First-principles data

rhombohedral Sb, V_{Sb}^{0}, supercell size: 32 atoms; PBE+D4; DOS within ~0.4 eV of EF 0.335 states/eV per atom
NaIO2F2 (space group Cmcm), Hg substituting for Na, 1 in 4; WC (remark: doubtful: it includes the strain energy of another functional's geometry); ΔE_sub 4.57 eV
TiNbO4 (space group I-4m2), Zr substituting for Ti, 1 in 5; PBEsol (remark: doubtful); DOS within ~0.4 eV of EF 0.478 states/eV per atom; spin polarization near the Fermi level 43.57 %
paraguanajuatite (Bi2Se3), Cl_{Se} (3-fold site), biaxial ε∥ = -1% on (0001), 16.7% Cl; rev-vdW-DF2; calculated HOMO-LUMO gap 0.000 eV
TiSnP2N6 (space group Imm2, No. 44); PET-OMat-S (machine-learned potential); formation energy from the elements -0.44 eV per atom
(10-10) 4H-SiC surface, 5.4 Å film with H-terminated surfaces; PW91 (remark: doubtful: it includes the strain energy of another functional's geometry); γ (relative to bulk and molecular H2) -0.087 J m-2
(11-20) CsICl2 surface (space group R-3m, No. 166), 9.0 Å thick; HSE06@PBE; IP 6.37 eV
LuGa3 (space group Pm-3m), Ta substituting for Lu, 25% Ta; RPBE (remark: doubtful: the k-mesh, or the interpolation on it, may be too coarse); DOS within ~0.4 eV of EF 0.332 states/eV per atom
ordered Ga0.5Al0.5N (space group R-3m, No. 166), N_{i}^{0}, vs. pure elements, 32 atoms/cell; r2SCAN (remark: doubtful: it includes the strain energy of another functional's geometry); ΔEf 4.42 eV
NiAgIn4 (space group I422), (100) surface, 6.7 Å film; PBEsol; WF 4.22 eV
(110) zinc-blende AlP surface (space group F-43m, No. 216), 11.7 Å thick; PBEsol; electron affinity χ 4.53 eV
(100) ordered Sn0.5Si0.5O2 surface (space group P-421m, No. 113), 8.9 Å thick; HSE06@PBE; calculated min. direct gap 3.722 eV
NaLi5CdBr8 (space group Immm, No. 71); PBEsol; compression modulus 24 GPa
(11-20) ordered ZnS0.6Se0.4 surface (space group R3m, No. 160), 5.8 Å thick; PBEsol; average nearest-neighbor distance ⟨dNN⟩ 2.292 Å; film thickness (nucleus to nucleus) 4.289 Å; minimum nearest-neighbour distance 2.238 Å
(001) tetragonal γ-LiAlO2 surface, 9.4 Å thick; HSE06@PBE; IP 7.65 eV
ordered Cd0.25Hg0.25Zn0.5S (space group Cm, No. 8); PBE; mh* (harmonic average over directions) 0.361 m_0
B3AlP4 (space group P-4m2, No. 115); PBE+SOC; calculated largest eigenvalue gap in the neighborhood of the Fermi level 0.411 eV; calculated HOMO-LUMO gap 0.411 eV
(110) ZrSSe surface (space group Imma, No. 74), 10.7 Å thick; PBEsol; electron affinity χ 5.24 eV
(11-20) ordered Mg0.5Zn0.5O surface (space group P3m1, No. 156), 4.9 Å thick; PBE; electron affinity χ 2.98 eV
Fe3CoB2 (space group Fmm2), (110) surface, 8.8 Å film; r2SCAN; net magnetization 1.35 Bohr magnetons per atom
(001) α-cristobalite SiO2 surface (space group P43212, No. 96), 5.3 Å thick; PBEsol; electron affinity χ 4.36 eV [observed: SiO2 (amorphous): electron affinity = 0.9 eV (300 K, approximate)]
SnO2, (100)-cut slab, approximately 7 Å thick, with S on the outermost O sites; r²SCAN+rVV10; IP 6.42 eV
Y3Se2S (space group Immm, No. 71); PBEsol; formation energy from the elements -1.95 eV per atom
Hf3TaNb2N6 (space group P3m1, No. 156), S_{N} (site 1 of 6), 5.56% S substitution; vdW-DF-C09; DOS within ~0.4 eV of EF 0.315 states/eV per atom
ferroelectric LiTaO3 (space group R3c), (11-20) surface, 7.7 Å film; SevenNet-0 (machine-learned potential); surface energy σ 1.19 J m-2
GaAl2As3 (space group P3m1, No. 156); PBE (remark: doubtful: it includes the strain energy of another functional's geometry); formation energy from the elements -0.43 eV per atom
(001) TiTa2N3 surface (space group I4/mmm, No. 139), 19.5 Å thick; PBEsol; DOS within ~0.2 eV of EF 0.430 states/eV per atom
(110) TaRu2Al surface (space group P4/mmm, No. 123), 6.6 Å thick; PBE; DOS within ~0.2 eV of EF 0.760 states/eV per atom
(11-20) LiAlS2 surface (space group R3m, No. 160), 5.6 Å thick; vdW-DF-cx; electron affinity χ 4.12 eV
In3Al2GaS2Se4 (space group Cm, No. 8); SevenNet-l3i5+D3(BJ) (machine-learned potential); compression modulus 27 GPa
(10-10) w-BN surface (space group P63mc, No. 186), 13.3 Å thick; PBE; average nearest-neighbor distance ⟨dNN⟩ 1.524 Å; film thickness (nucleus to nucleus) 11.69 Å; minimum nearest-neighbour distance 1.393 Å
TaWSSe3 (space group P3m1, No. 156); PBE+D3(BJ); unit-cell parameter a 3.321 Å; c lattice constant 12.51 Å